First-principles data

formula; theory; result
SiO adsorbed on the Ni/Si-terminated NiSi(111) surface; rev-vdW-DF2; "change in zero-point energy upon adsorption 0.07 eV; net charge of the adsorbed species by Bader analysis -0.81 e; work function change upon adsorption at one adsorbate per 1.16 nm² 0.10 eV; highest harmonic wavenumber of the adsorbate 740 1/cm"
Al(C2H5)Cl2/RuAl(100) (Al-terminated); rev-vdW-DF2; "change in zero-point energy upon adsorption 0 eV; net charge of the adsorbed species by Bader analysis -0.45 e; work function change upon adsorption at one adsorbate per 1.07 nm² 0.55 eV; highest harmonic wavenumber of the adsorbate 2982 1/cm"
cyclo[C(CH2CH3)(SiH3)CHCHCHCH] adsorbate on the Si-terminated IrSi(011) facet (axes b < a < c); rev-vdW-DF2; "change in zero-point energy upon adsorption 0 eV; net charge of the adsorbed species by Bader analysis -1.07 e; work function change upon adsorption at one adsorbate per 1.57 nm² -0.36 eV; highest harmonic wavenumber of the adsorbate 3094 1/cm"
C2H4 on the (10-15) surface of ruthenium; rev-vdW-DF2; "change in zero-point energy upon adsorption 0.02 eV; net charge of the adsorbed species by Bader analysis -0.24 e; work function change upon adsorption at one adsorbate per 1.35 nm² -0.23 eV; highest harmonic wavenumber of the adsorbate 3083 1/cm"